{"formula": "gaseous Ti(NMe2)(OH)⁻", "case": "doublet, anion of: (dimethylamido)(hydroxo)titanium", "xc": "ωB97X-D3(BJ)", "net atomic charge of titanium in the Hirshfeld scheme [e]": -0.22, "Hirshfeld charge of the dimethylamido group [e]": -0.45, "hydroxo ligand Hirshfeld charge q(OH) [e]": -0.33, "Hirshfeld spin population on the Ti atom": 1.05, "dimethylamido ligand spin population from Hirshfeld analysis": -0.04, "OH ligand Hirshfeld spin population": -0.01}
{"formula": "gaseous TiF2", "case": "name: titanium difluoride", "xc": "ωB97X-D3(BJ)", "net atomic charge of titanium in the Hirshfeld scheme [e]": 0.61, "Hirshfeld charge per F atom [e]": -0.30, "Hirshfeld spin population on the Ti atom": 1.98, "Hirshfeld spin population on each F atom": 0.01}
{"formula": "gaseous TiF(OH)3", "case": "name: fluorotrihydroxotitanium", "xc": "ωB97X-D3(BJ)", "net atomic charge of titanium in the Hirshfeld scheme [e]": 0.72, "net atomic charge of fluorine in the Hirshfeld scheme [e]": -0.26, "net Hirshfeld charge per coordinated OH group [e]": -0.16}
{"formula": "gaseous TiS⁻", "case": "doublet, anion of: titanium monosulfide", "xc": "ωB97X-D3(BJ)", "net atomic charge of titanium in the Hirshfeld scheme [e]": -0.37, "net atomic charge of sulfur in the Hirshfeld scheme [e]": -0.63, "Hirshfeld spin population on the Ti atom": 1.09, "Hirshfeld spin population on the S atom": -0.10}
{"formula": "gaseous Ti(NMe2)2⁻", "case": "doublet, anion of: bis(dimethylamido)titanium", "xc": "ωB97X-D3(BJ)", "net atomic charge of titanium in the Hirshfeld scheme [e]": -0.18, "charge per NMe2 ligand (Hirshfeld) [e]": -0.41, "Hirshfeld spin population on the Ti atom": 1.08, "Hirshfeld spin population on each NMe2 ligand": -0.04}
{"formula": "gaseous TiCl3(NH3)", "case": "name: amminetrichlorotitanium", "xc": "ωB97X-D3(BJ)", "net atomic charge of titanium in the Hirshfeld scheme [e]": 0.39, "least positive chlorine partial atomic charge (Hirshfeld) [e]": -0.24, "highest q_Hirshfeld among the Cl atoms [e]": -0.21, "Hirshfeld charge of the ammine ligand [e]": 0.33, "Hirshfeld spin population on the Ti atom": 0.90, "lowest Hirshfeld atomic spin density among the Cl atoms": 0.00}
{"formula": "gaseous TiF4(NMe3)⁺", "case": "doublet, in loosely held pieces, cation of: tetrafluoro(trimethylamine)titanium", "xc": "ωB97X-D3(BJ)", "net atomic charge of titanium in the Hirshfeld scheme [e]": 0.84, "least positive fluorine partial atomic charge (Hirshfeld) [e]": -0.21, "highest q_Hirshfeld among the F atoms [e]": -0.18, "Hirshfeld spin population on the Ti atom": 0.01, "Hirshfeld spin population on each F atom": 0.00}
{"formula": "gaseous TiMeCl2", "case": "name: dichloro(methyl)titanium", "xc": "ωB97X-D3(BJ)", "net atomic charge of titanium in the Hirshfeld scheme [e]": 0.52, "sum of Hirshfeld atomic charges over the CH3 ligand [e]": -0.12, "Hirshfeld charge per Cl atom [e]": -0.20, "Hirshfeld spin population on the Ti atom": 1.00, "Hirshfeld spin population on the methyl ligand": -0.01, "Hirshfeld spin population on each Cl atom": 0.01}